Calculated properties

Formula & Case & Theory & Remark & Result \\
\hline
corundum (Al$_2$O$_3$) & Pt on the Al site (PtAl), charge -2, spin 1/2, about C1 symmetry, nucleus: Al with 6 O at 1.86 to 1.97 Å, 4.59 Å from the atom with the most spin & PBEsol on HSE06 geometries & this charge is never the stable one; the isotropic part lacks core polarization & isotropic ²⁷Al hyperfine coupling a 8.97 MHz; axial ²⁷Al hyperfine coupling b (A∥ = a + 2b) 0.60 MHz \\
gas-phase dissociative electron attachment e⁻ + AlMe3(AsH3) → AlMe2(AsH3)⁻ (as loosely held pieces) + CH3 & - & PBE0-D3(BJ)//ωB97X-D3(BJ) & not checked against measurements; another form is lower in this method & thermochemical threshold energy at 0 K 2.78 eV \\